DFT results

When a free-standing HfO₂ slab (parent phase: tetragonal P42/nmc, orientation: (110), cation layers: 6) (indexed on a 3.6 × 3.6 × 5.2 Å cell, at +1.5% biaxial strain, bare, held to its symmetry) is calculated with r2SCAN+rVV10 (remark: not checked against measurements; keeps its phase only while its symmetry is held), the surface energy σ (mean of both faces, relative to the equally strained crystal) is 2.4 J/m2, the energy with respect to strain-free monoclinic bulk (P21/c) is 811.2 meV per cation, the E_rel with respect to the lowest minimum located for this film is 202 meV per cation and the magnitude of the vacuum-level step across the film is 0.00 eV.

When a free-standing (111) film of 5 cation layers cut from polar orthorhombic (Pca21) Hf0.5Zr0.5O2 (polar axis c, Hf and Zr in alternate planes, with 1 × (F⁻ added on the positive face and H⁺ added on the negative face) per 45 Å² cell) is calculated with r2SCAN+rVV10 (remark: not checked against measurements), the surface energy σ (mean of both faces, relative to the crystal and free HF at 0 K) is 1.1 J/m2, the total energy referenced to the bulk monoclinic (P21/c) crystal and isolated HF molecules at T = 0 K is 361.9 meV per cation, the energy of the parent bulk crystal relative to the bulk monoclinic (P21/c) phase is 38.7 meV per cation and the ΔE_rxn per pair of charges added to the faces (clean-slab reference, HF consumed, exothermic if negative) is -2.954 eV.

When a free-standing (011) film of 8 cation layers cut from monoclinic (P21/c) ZrO2 (with 3 H2O taken up on each face per 38 Å² cell) is calculated with one-shot HSE06 on r2SCAN+rVV10 orbitals and geometries (remark: the same calculation in r2SCAN+rVV10 missed its lab check), the surface energy σ (mean of both faces, relative to the crystal and free H2O at 0 K) is -0.1 J/m2 and the mean H₂O uptake energy per molecule, relative to the adsorbate-free film (negative if downhill) is -1.281 eV.